In-Ga-Zn oxide (amorphous, 1:1:2 metal atomic ratio), O atom (bonded to 1 Ga and 2 Zn; 2.80 Å from the defect) at an O vacancy with one H 2.2 Å away (charge -1; as H on metal; the missing O was bonded to 2 Ga and 1 Zn; the metals nearest to the vacant site are Ga at 1.6 Å, Zn at 1.7 Å, Ga at 2.7 Å, Zn at 3.1 Å and Zn at 3.2 Å)
functional: LAK on r²SCAN geometries
remark: such values missed their lab check; a learned potential made the glass; metals trap two of the electrons, and in HSE06 such forms are almost never as stable as charge +1; includes a lasting rearrangement of the glass
¹⁷O NMR quadrupolar coupling parameter C_Q: 4.75 MHz

GaN(10-10), with one OH on each top Ga and one H on each top N, etch step *Ga + *NH + HF(g) + H2O(g) → *Ga-F + *NH-H + H2O(g) (HF splitting its H-F bond over Ga and NH, with H2O as the proton's relay), 0.99 nm² cell
functional: r²SCAN+rVV10
pre-reaction highest occupied energy level of the slab with respect to vacuum: -6.52 eV
vacuum-referenced lowest unoccupied eigenvalue of the slab prior to the step: -3.64 eV

HfN [Fm-3m], free-standing 0.9 nm thick (100) film, 4-atomic-layer-thick film
functional: r2SCAN
remark: not checked against measurements
energy per atom relative to the bulk crystal at 0 K: 0.277 eV per atom
excess energy per unit nominal surface area at 0 K: 1.75 J m⁻²

monoclinic HfO2 [P21/c], S_{O}–S_{O} center, charge +1, spin 1/2, on the O site with 3 Hf at a mean 2.08 Å and the O site with 3 Hf at a mean 2.08 Å, about C1 symmetry, nucleus: Hf with 6 O at 2.04 to 2.26 Å and 1 S at 2.60 Å, 2.6 Å from the atom with the most spin
functional: HSE06
remark: this charge is never the stable one; the isotropic part lacks core polarization
isotropic hyperfine coupling constant of ¹⁷⁷Hf: -6.73 MHz
axial part (A∥ − A_iso)/2 of the ¹⁷⁷Hf hyperfine tensor: -0.31 MHz